Simulation summary

compound  space group  case  method  mh* (harmonic average over directions) [mₑ]
C11H12FIN4O3  P1  at 0.5 GPa  r2SCAN+D3(BJ)  2.220